Computed values

compound  symmetry  case  theory  remark  result
AlSb  No. 216  hydrogen substituting for antimony (H_Sb), neutral, H relaxed off-center, resembling a vacancy-interstitial pair  r²SCAN  -  distance from H to Al (the nearest Al among the neighbors of H and of its starting site) 1.60 Å; distance from H to Al (the 2nd to 3rd nearest Al among the neighbors of H and of its starting site) 2.96 Å; distance from H to Sb (the 2 nearest Sb among the neighbors of H and of its starting site) 3.50 Å; distance from H to Al (the 4th nearest Al among the neighbors of H and of its starting site) 3.50 Å
amorphous In-Ga-Zn oxide (In:Ga:Zn = 1:2:1)  -  Zn atom (bonded to 4 O; 1.98 Å from the defect) at an O vacancy (charge +2; the missing O was bonded to 1 In and 2 Zn; nearest metals Zn at 2.0 Å, In at 2.0 Å, Zn at 2.1 Å, Ga at 3.5 Å and In at 3.7 Å)  HSE06 on r²SCAN geometries  such values missed their lab check; a learned potential made the glass; includes a lasting rearrangement of the glass; the sign means little, as η is near 1  quadrupole coupling C_Q of ⁶⁷Zn 29.8 MHz
polar orthorhombic HfO2  No. 29  scandium substituting for hafnium neighboring zirconium substituting for hafnium (Sc_Hf–Zr_Hf), charge 0, spin 1/2, about C1 symmetry, nucleus: O with 1 Sc at 2.16 Å and 2 Hf at 2.24 to 2.25 Å, with the most spin  r²SCAN on HSE06 geometries  the electron may be partly the host's own; in a test radical the isotropic part was over 25% off the all-electron value  isotropic ¹⁷O hyperfine coupling a -88.1 MHz; axial ¹⁷O hyperfine coupling b (A∥ = a + 2b) -109 MHz
bare iridium (111) substrate  -  band of the antisymmetric N-C stretch of CH3 bonded to N (mixed with the rock of CH3 bonded to N; the higher in wavenumber of 2 such; 3 modes per cell) at the reacting site after the step Hf(NMe2)4 → Hf(NMe2)3* + NMe2*, cell covering 1.0 square nanometres  GGA-PBEsol  such values missed their lab check in r2SCAN+rVV10; the product may have lower forms  harmonic wavenumber (intensity-weighted mean) 1171 cm-1
α-cristobalite SiO2(101) with 4.9 single silanols per nm²  -  band of the bend of OH bonded to Si (mixed with the Si-O stretch of OH bonded to Si; motion of the slab's own bonds; the lower in wavenumber of 2 such; 2 modes per cell) at the reacting site before the step O-HfCl3* + glycol → O-HfCl2(OCH2CH2OH)* + HCl (earlier: HfCl4 binds at O-H and loses Cl as HCl), 1.6 nm² cell  r²SCAN+rVV10  less sure, as it couples to atoms that were held  share of the named motion in the band 63 %
wurtzite GaN co-doped with Ca (8.33% of cation sites) and Sn (8.33% of cation sites)  -  zero external stress, single Ga40Ca4Sn4N48 SQS cell, concerted ferroelectric switching via layered hexagonal geometry  r²SCAN  not checked against measurements  switching barrier 397.0 meV per formula unit; energy of the reversed state relative to the start, with the dopants left in place 6.2 meV per formula unit; spontaneous polarization (half the charge switched along c) 125.7 μC/cm²
SiH4* dissociating to SiH3* + H* on Ni/Si-terminated NiSi(111) at 1.9 Me-amd/nm²  -  1.54 nm² cell, Me-amd: N,N'-dimethylacetamidinate  harmonic transition-state theory on r²SCAN+rVV10//rev-vdW-DF2  the same calculation in rev-vdW-DF2 missed its lab check on clean surfaces' barriers; the layer rearranges into a higher form than its reference, and a lower one may exist; the search may have missed a lower arrangement of the layer  log10 of the backward rate constant in s⁻¹ (300 °C, per site at unit coverages) 1.5
Pd2Si  P-62m  Au migration by the interstitial mechanism  PBEsol on r²SCAN geometries  not checked against measurements; the whole cell distorts, so it may depend on the cell's size  migration barrier (within the (001) plane) 3.61 eV; upper bound on the migration barrier (in all three dimensions) 3.72 eV; solution energy at the highest saddle (against bulk Au) 4.49 eV